Computed values

When ScHS (P6̄m2) is calculated with r2SCAN, the calculated density is 3.47 g/cm3, the decomposition energy ΔEd (compound minus competing phases) is -62 meV/atom and the E_coh per atom is 4.67 eV atom⁻¹.

We ran PBEsol on Zn4Zr3TiN8 (P3m1) and found that its calculated Eg is 1.61 eV.

When Fe₂NiH (P3̄m1) is calculated with phonons alone in PBEsol, with the spins held in order, at 300 K, the intrinsic (phonon-limited) resistivity ρ at room temperature is 5.33 μΩ cm and the electron MFP for e-ph scattering ℓe-ph(300 K) is 28.5 nm.

When HgPtTe₂Cl₂ (P3₁21) is calculated with HSE06, the calculated minimum direct energy gap is 1.05 eV.

We ran r²SCAN's bands fitted to HSE06's (with spin-orbit coupling) on Sr₄Sb₂Se (I4̄2d) (temperature: 300, bands: hse06, carriers: electrons, doping: 19) and found that its energy gap Eg of the band structure used, at the HSE06+SOC level is 1.57 eV.

When K₃PtAu₃ (Cmcm) is calculated with r²SCAN+rVV10, the V/N is 27.1 A^3/atom.

When YC (C2/m) is calculated with r²SCAN+rVV10 (remark: the magnetic order is undecided), the magnetic moment is 0.10 μB/atom.

When the (010) surface of Sr3Al2O6 (P21/c) is calculated with r2SCAN, the IP is 3.82 eV.

We ran PBEsol on Ti₉Ge₄Si₃ (I4̄2m) and found that its V/N is 15.0 A^3/atom.

We ran r2SCAN on Hf₅ReOs₄ (R3̄m) and found that its bulk resistivity at room temperature is 3.5 μΩ cm.

We ran r2SCAN on Hf₂N₂Te (P3̄m1) and found that its incompressibility is 150 GPa.

When CsCu₂Br₃ (Cmcm) (temperature: 600, bands: hse06, doping: 21) is calculated with Boltzmann transport at a constant relaxation time (r²SCAN's bands fitted to HSE06's, with spin-orbit coupling), the n-type PF_max (600 K, τ = 10 fs) is 6.4 μW/(cm K²), the maximum n-type power factor along the best axis at 600 K (τ = 10 fs) is 6.8 μW/(cm K²), the n-type power factor anisotropy at 600 K (best-axis peak over worst-axis value at the same doping) is 1.1, the p-type Seebeck coefficient S (CRTA, p = 10²¹ cm⁻³, T = 600 K) is 100 uV/K, the hole conductivity effective mass at p = 10²¹ cm⁻³ and 600 K is 3.70 m0 and the p-type Fermi surface complexity factor Nv*K* (10²¹ cm⁻³, 600 K) is 0.3.

When TlNbO₂Br₂ (Amm2) is calculated with r²SCAN+rVV10, the formation energy is -1.83 eV atom⁻¹.

We ran r²SCAN, of the electrons alone, at long wavelengths on chalcopyrite MgSiN₂ (I4̄2d) and found that its birefringence magnitude is 0.065 and its index of refraction is 2.038.

We ran r²SCAN+rVV10 on Er3BiMgSe3 (Pm-3m) and found that its formation energy is -1.51 eV atom⁻¹.

When Cu₃Ge₅P₆ (I4̄3m) is calculated with r²SCAN+rVV10, the magnetic moment is 0.00 μB/atom.